r2SCAN+rVV10 gives the band of the rock of CH3 bonded to Si (mixed with the antisymmetric Si-C stretch of CH3 bonded to Si; the 3rd highest in wavenumber of 3 such; 2 modes per cell) at the reacting site after the step Si-H* + SiMe3(NMe2) → Si-SiMe3* + HNMe2 on Si(110) slab with a single H atom adsorbed on every top-layer atom (1.3 nm² surface cell) (remark: the product may have lower forms) a lower end of the band's harmonic frequency range of 679 cm^-1 and a position of the band's highest-lying mode in the harmonic approximation of 691 cm^-1.

r2SCAN meta-GGA gives a Zn atom (bonded to 4 O at 1.92 to 2.03 Å) in amorphous InGaZnO4 of low density (5.24 g/cm³) (defect-free, quenched sample 3) (remark: such values missed their lab check; a learned potential made the glass; the sign means little, as η is near 1) a QCC C_Q for Zn-67 of 21.6 MHz and an electric-field-gradient (EFG) asymmetry η of 0.99.

transition-state theory on r2SCAN+rVV10 predicts that one HCl molecule in Si42C10O64 model of amorphous silicon oxycarbide containing 9 at.% carbon and no hydrogen (at the bottleneck of one simulation cell, within a ring of 10 Si, 1 C and 9 O, centered 2.32 Å from the nearest atom of the unperturbed glass, shortest contact H···O 1.65 Å) (remark: not checked against measurements; the glass is a bond-switching model; for the intact gas, which may also react with the glass; the top is approximate, as no saddle converged; uncertain by an order of magnitude or more; a real film may be far more permeable) has a base-10 logarithm of the gas permeability of that cell in mol/(m·s·Pa) at 200 °C in the dilute limit of -23.2, a base-10 logarithm of the gas permeability of that cell in mol/(m·s·Pa) at 400 °C in the dilute limit of -21.0 and a base-10 logarithm of the gas permeability of that cell in mol/(m·s·Pa) at 900 °C in the dilute limit of -18.7.

r2SCAN-D4//ωB97X-D3(BJ) gives the gas-phase ion-pair formation e⁻ + AlCl2(NHMe) → AlCl2⁻ + NHMe⁺ (rearranged) + e⁻ (remark: not checked against measurements) a thermochemical threshold E_th(0 K) of 8.08 eV.